Simulation summary

r²SCAN+U predicts that Zr3TiF15 (C2/c) has an average Bader volume of Zr of 9.2 Å³, an average Bader volume of Ti of 8.2 Å³ and an average Bader volume of F of 12.9 Å³.

r²SCAN+rVV10 predicts that monoclinic Br5CaPt (C2/c, monoclinic) has an average Bader volume of Ca of 14.7 Å³, an average Bader volume of Pt of 17.8 Å³ and an average Bader volume of Br of 34.0 Å³.

r²SCAN+rVV10 predicts that monoclinic At3Cl4Cs8 (C2/m, monoclinic) has an average Bader volume of Cs of 45.7 Å³, an average Bader volume of At of 66.4 Å³ and an average Bader volume of Cl of 44.9 Å³.

DFT (r2SCAN) predicts that monoclinic Au2FePd6 (C2/m, monoclinic) has an average Bader volume of Fe of 10.8 Å³, an average Bader volume of Pd of 15.3 Å³ and an average Bader volume of Au of 17.4 Å³.

DFT (r2SCAN) predicts that Ba2SrBN3 (P4/mmm) has an average Bader volume of Ba of 25.8 Å³, an average Bader volume of Sr of 19.4 Å³, an average Bader volume of B of 3.9 Å³ and an average Bader volume of N of 21.3 Å³.

r²SCAN+U gives orthorhombic CuO4RhZn (Imma, orthorhombic) an average Bader volume of Cu of 9.1 Å³, an average Bader volume of Zn of 10.8 Å³, an average Bader volume of Rh of 10.8 Å³ and an average Bader volume of O of 11.4 Å³.

r²SCAN+rVV10 predicts that monoclinic Se4SrTl2Zr (P2/m, monoclinic) has an average Bader volume of Tl of 30.7 Å³, an average Bader volume of Sr of 18.6 Å³, an average Bader volume of Zr of 14.3 Å³ and an average Bader volume of Se of 33.7 Å³.

DFT (r2SCAN) predicts that trigonal Ge2Mg7Pt (P3m1, trigonal) has an average Bader volume of Mg of 7.3 Å³, an average Bader volume of Pt of 53.6 Å³ and an average Bader volume of Ge of 49.0 Å³.

DFT (r2SCAN) predicts that La4Co3Ga16 (P4/mmm) has an average Bader volume of La of 20.9 Å³, an average Bader volume of Co of 15.0 Å³ and an average Bader volume of Ga of 19.0 Å³.

r²SCAN+rVV10 gives rhombohedral AgS3Sb2Te (R-3m, rhombohedral) an average Bader volume of Ag of 21.2 Å³, an average Bader volume of Sb of 20.4 Å³, an average Bader volume of Te of 38.5 Å³ and an average Bader volume of S of 26.3 Å³.

r²SCAN+rVV10 predicts that orthorhombic La3Se4Sr (Cmmm, orthorhombic) has an average Bader volume of Sr of 18.8 Å³, an average Bader volume of La of 23.7 Å³ and an average Bader volume of Se of 34.5 Å³.

DFT (r2SCAN) predicts that tetragonal MgPt6W (P4/mmm, tetragonal) has an average Bader volume of Mg of 5.1 Å³, an average Bader volume of W of 12.3 Å³ and an average Bader volume of Pt of 17.4 Å³.